C2N2TaW3 [No. 156]
functional: PBEsol
density of electronic states g(E) within roughly 0.2 eV on either side of the Fermi level: 0.311 states/eV per atom
Hill shear modulus: 242.0 GPa
Young's modulus E in the Hill approximation: 600.1 GPa
C11: 623.7 GPa
C12: 258.7 GPa
C13: 214.8 GPa

Ga3In2P4Sb [No. 44]
functional: optB88-vdW
density of electronic states g(E) within roughly 0.2 eV on either side of the Fermi level: 0.034 states/eV per atom

Ag3CuTi2 [No. 187], +1.5% biaxial strain in the (11-20) plane
functional: vdW-DF-cx
density of electronic states g(E) within roughly 0.2 eV on either side of the Fermi level: 0.771 states/eV per atom
energy difference ΔE with respect to the unstrained lattice: 5.489 meV/atom
average in-plane stress (tensile positive): 3.308 GPa

Hg3Se4Sn2Te [No. 160]
functional: vdW-DF3-opt2
remark: doubtful
density of electronic states g(E) within roughly 0.2 eV on either side of the Fermi level: 0.373 states/eV per atom

SrLaAu2Sb2 [P-3m1]
functional: r²SCAN
density of electronic states g(E) within roughly 0.2 eV on either side of the Fermi level: 0.352 states/eV per atom
isotropically averaged Drude plasma energy: 2.567 eV
basal-plane Drude plasma energy ħω_p: 3.030 eV
direction-averaged ρλ: 33.68 10⁻¹⁶ Ω m²
in-plane ρλ product: 24.95 10⁻¹⁶ Ω m²

Al3Ga2Zr [No. 115]
functional: PBEsol
density of electronic states g(E) within roughly 0.2 eV on either side of the Fermi level: 0.394 states/eV per atom

GaNi8 [No. 139]
functional: PBEsol
density of electronic states g(E) within roughly 0.2 eV on either side of the Fermi level: 1.399 states/eV per atom
spin polarisation in the vicinity of the Fermi level: -56.96 %
Hill shear modulus: 94.73 GPa
Young's modulus E in the Hill approximation: 248.6 GPa
C11: 377.5 GPa
C12: 102.7 GPa

InRh2Zn [No. 225], on the lattice of FeRh2In
functional: MS-PBEl
density of electronic states g(E) within roughly 0.2 eV on either side of the Fermi level: 0.308 states/eV per atom
average v_F: 7.201 10⁵ m/s